Simulation summary

Q: What does HISS give for a Te substitutional on Cl in GdWO4Cl (C2/m) (1 in 4)?
A: The computed gap between filled and empty levels is 2.120 eV, the net spin moment of the cell is 29 μB and the largest spin moment on one atom is 6.943 μB.

Task: estimate the DFT-PBEsol result for a neutral Hg vacancy defect (site 2 of 7) in Hg7ZnSe3Te5 (Cm) (48-atom cell).
Answer: computed gap between filled and empty levels 0.000 eV

Task: estimate the r2SCAN+rVV10 result for CdHg3Te4 (cadmium mercury telluride) (Pmn2_1).
Answer: computed gap between filled and empty levels 0.000 eV

Q: What does optPBE-vdW give for Bi substituting for Pb (site 2 of 2) in Pb3SnSe4 (Cmmm) (16.7% Bi)?
A: The computed gap between filled and empty levels is 0.000 eV.